First-principles data

r²SCAN+rVV10 run on Co cluster (n = 3) deposited on α-cristobalite SiO2(101) with 4.9 Q³ (single) silanols per nm², lowest heaped or upright form (remark: may include a change of the surface itself) finished: smallest Co-Co separation within the cluster = 2.18 angstrom, shortest interatomic distance to O in the surface = 1.99 angstrom, Q_Bader of the cluster = 0.13 e, cluster net spin magnetic moment from Hirshfeld analysis = 5.2 μB, adhesion energy relative to the free cluster frozen in its supported geometry (positive = bound) = 1.31 eV
rev-vdW-DF2 run on H2O adsorbed on Ir(211) precovered with 14.6 F per nm², 1.09 nm² cell (remark: the layer has a lower arrangement that the search missed) finished: nearest-neighbour O_ads–Ir_surf distance = 2.10 angstrom, longest O-H bond length in the adsorbate = 1.01 angstrom
r2SCAN meta-GGA run on SiC (P63mc), Si on C's site at the Si core of the basal 90° Shockley partial, 4H polytype, Burgers vector 1/3⟨1-100⟩, line along ⟨11-20⟩, glide plane (0001), core structure: glide set, with the double-period reconstruction, one defect per 12.3 Å of line finished: nearest-neighbor distance of Si at the dislocation core, charge state 0 = 2.19 angstrom, Löwdin charge on Si at the dislocation core in charge state 0 = -0.25 e, lowest-energy site to core center distance (q = 0) = 3.0 angstrom, excess Voronoi volume of its most stable site in the clean dislocation core, for charge state 0 = 13.0 %
r²SCAN+rVV10 run on wurtzite ZnS alloyed with Mg at 16.7% of the cation sites, stress-free, one quasi-random Zn40Mg8S48 cell, single domain (remark: not checked against measurements) finished: piezoelectric strain constant d33 = 3.4 pm/V, piezoelectric strain constant d31 = -2.0 pm/V, piezoelectric strain constant d15 = -5.7 pm/V, substrate-clamped piezoelectric response d33,f along c = 2.10 pm/V
HSE06-D3(BJ)//r²SCAN+rVV10 run on bare Si(100), with buckled dimers (p(2×2)), etch step CF3I(g) → CF3 (on 1 Si) + I (on 1 Si) (CF3I breaking its C-I bond), 1.18 nm² cell (remark: its k-points omit Γ, so the gap may be too wide) finished: calculated band gap of the thin slab before the reaction step, including surface states = 0.80 eV, slab HOMO energy vs. vacuum before the reaction step = -5.51 eV, pre-reaction lowest unoccupied energy level of the slab with respect to vacuum = -4.71 eV, calculated transition-state bandgap of the thin slab with surface states = 0.82 eV, calculated energy gap Eg of the thin slab with its surface states after reaction, before product desorption = 0.96 eV
r2SCAN meta-GGA run on boron monoarsenide (F-43m), in tension along [221], other stresses relaxed (remark: not checked against measurements) finished: nominal tensile strain at the stress maximum = 15 %
LAK on r²SCAN geometries run on indium gallium oxide (amorphous, 1 In per 2 Ga), O atom (bonded to 2 In and 1 Ga; 3.93 Å from the defect) at interstitial H (charge +1; as a hydroxyl; nearest metals Ga at 2.4 Å, In at 2.6 Å, Ga at 3.1 Å, Ga at 3.2 Å and In at 3.2 Å) (remark: such values missed their lab check; a learned potential made the glass; includes a lasting rearrangement of the glass) finished: ¹⁷O quadrupolar coupling constant C_Q = 6.30 MHz
RPBE ΔSCF on r²SCAN+rVV10 geometries run on Ru(0001), with a quarter layer of O in hcp hollows (2×2), F atom (bonded to Ta; one of 4 alike) of intact adsorbed TaF5, coverage 0.99 per nm² (remark: not checked against measurements) finished: ΔEB(F 1s) + Φ(adsorbate-free surface), relative to the average over 5 F bonded to Ta in gaseous TaF5 = -3.37 eV
r²SCAN molecular dynamics run on pristine Mo(110), one impact of a neutral 25 eV Kr atom, incident along the normal, aimed at a point 0.1 Å from the highest Mo atom, on a line that passes 0.10 Å from Mo at the top and 1.47 Å from Mo 2.1 Å below the top, slab at 0 K, depths below the host's highest atom, negative above it (remark: one trajectory, not a mean) finished: r(projectile–nearest atom) at t = 79.9 fs = 3.23 angstrom, r(projectile–nearest atom) at t = 119.8 fs = 3.69 angstrom, r(projectile–nearest atom) at t = 155 fs = 4.16 angstrom, r(projectile–nearest atom) at t = 191 fs = 4.65 angstrom
ωB97M-V/SMD//B3LYP-D4 run on the aqueous oxidation of the Ge-H bond of Ge(GeH3)3-H (a cluster model of germanium) by H2O2 with NH3, 3 further explicit waters, etchant at 1 mol/L, its parts already together, one-step oxidation (remark: this method missed its lab check) finished: ΔG of the reactant complex vs. separated reactants (25 °C) = 23.7 kJ/mol, G_rel of the product complex (25 °C, reference: infinitely separated reactants) = -329.6 kJ/mol
RPBE on rescaled r²SCAN geometries run on additional O atom in a-Ta39Al14N47, in one cell, at the most stable site, with nearby atoms Al 1.78, Al 1.81, Ta 2.18, Ta 2.29 Å away, without zero-point energy (remark: not checked against measurements; a most stable site has a host atom moved to another place, and a lower one may have been missed; a learned potential made the glass) finished: absorption energy per atom at the most stable site relative to triplet-state O2 gas = -3.92 eV
r²SCAN+rVV10 run on self-supporting (101)-cut sheet of tetragonal anatase (I41/amd) TiO2 made up of 6 layers of cations, 2×1 cell, bare, doped with 2 Al for Ti and 1 O vacancy per 39 Å² cell, dopants in the middle layers (remark: not checked against measurements) finished: solution energy (taking up corundum and giving off rutile TiO2) = 0.912 eV per Al, unsigned change in vacuum-level step relative to the undoped film = 0.17 eV
HSE06 hybrid DFT run on gallium monoarsenide, S incorporated on the As sublattice paired with H in an interstitial position, net spin 0 μB at charge +2 and 1 μB at charge +1, in a metastable form at charge +2 (remark: one charge is never the lowest (negative U); the pair isn't bound at some charges; such energies were too low in their lab check) finished: vertical PL energy, conduction band electron captured by the defect at q = +2 = 0.22 eV, vertical hole photoionization energy of the defect in charge state +2 = 1.13 eV
LAK with a full core hole on r²SCAN geometries run on gallium zinc oxide (amorphous, 1 Ga per 5 Zn), O atom (neighbours Ga at 1.85 Å (which has 4 O), Zn at 1.97 Å (4 O), Zn at 2.01 Å (4 O), Zn at 2.03 Å (3 O); 3.35 Å from the defect) at an O vacancy (charge 0; the missing O was bonded to 4 Zn; nearest metals Zn at 1.5 Å, Zn at 1.7 Å, Zn at 2.4 Å, Zn at 2.9 Å and Zn at 3.0 Å), 1 eV broadening, energy scale calibrated to ZnO's measured peak (remark: such values missed their lab check; a learned potential made the glass; includes a lasting rearrangement of the glass) finished: oxygen K-edge photoabsorption onset (defined by σ reaching 0.25 Mb) = 532.68 eV, normalized first moment of the O K-edge XAS spectrum over 528–548 eV = 538.60 eV, O K-edge XAS peak position (1st of 2 peaks) = 536.2 eV, E_peak (O K-edge XAS, 2nd of 2 peaks) = 538.2 eV
DFT-LDA run on a bilayer of GaSe-type GaInSe2 (Se-In-Ga-Se from the bottom) on SnSe2 sliding from AbC AccA to AbC BaaB stacking, sites lettered from the bottom, anions in capitals, strained to a common lattice (remark: not checked against measurements) finished: maximum restoring shear stress on sliding out of AbC AccA stacking = 411 MPa
LC-ωPBE-D3(BJ)/SMD//B3LYP-D4 run on aqueous-phase scission of the titanium–oxygen bond in Ti(OH)3-OTi(OH)3 (a molecular model for TiO2) by the F⁻ ion, 6 further explicit waters, etchant at 1 mol/L, a path on which the metal first binds the new group (remark: this method missed its lab check; includes the metal's uptake of water; the metal may hold too few waters; forms with a further bridge, which can be much lower, were left out) finished: ΔG of the reactant complex vs. separated reactants (25 °C) = -0.6 kJ/mol, G_rel of the 1st TS (forming Ti–F bond, 25 °C, zero at separated reactants) = 9.4 kJ/mol, Gibbs free energy change from the separated reactants to the bond-intact intermediate bearing a new non-water ligand on the metal center at 25 °C = -27.1 kJ/mol, ΔG(isolated reactants → transition state 2) for cleavage of the Ti–O bond at 25 °C = 11.2 kJ/mol, G_rel of the product complex (25 °C, reference: infinitely separated reactants) = 3.7 kJ/mol